{"formula": "Ga8PAs6Sb", "sg": "Pm", "case": "neutral Ga vacancy (site 3 of 8), 32-atom cell, from the pure elements", "xc": "r²SCAN+SOC", "remark": "doubtful: it includes the strain energy of another functional's geometry", "E_form [eV]": 3.4}
{"formula": "Hf2MoPd", "sg": "P4/mmm", "xc": "HSE06", "remark": "doubtful: it includes the strain energy of another functional's geometry", "formation energy [eV per atom]": -0.5}
{"formula": "La3GeS2", "sg": "P-3m1", "xc": "SOGGA", "electronic density of states near the Fermi level (within about 0.2 eV) [states/eV per atom]": 0.453}
{"formula": "CoNiCu3", "sg": "I4mm", "case": "(110) face, 3.5 Å thick film", "xc": "HSE06", "remark": "doubtful: it includes the strain energy of another functional's geometry", "E_surf [J/m^2]": 1.5}
{"formula": "Ni3GeSe4", "sg": "I-42m", "case": "(100) face, 5.4 Å thick film", "xc": "PBEsol", "E_surf [J/m^2]": 0.5}
{"formula": "Mg3ZnCd6S2Te8", "sg": "P1", "xc": "r2SCAN", "directional harmonic mean hole mass ⟨1/m_h*⟩⁻¹ [m_0]": 0.479, "enthalpy of mixing ΔH_mix from the Imm2 end members Mg2Cd3STe4 and Zn2Cd3STe4 [meV atom⁻¹]": 1.278}
{"formula": "Mg3Zn2Sn", "sg": "P4/mmm", "case": "(110) face, 7.0 Å thick film", "xc": "LDA", "electron work function [eV]": 4.2}
{"formula": "Cs3Ag2Cl3Br2", "sg": "Fmmm", "case": "selenium on the chlorine site (Se_{Cl}) (next to 6 Cs), substitution level 1/9", "xc": "PBEsol", "substitutional energy [eV]": 3.2}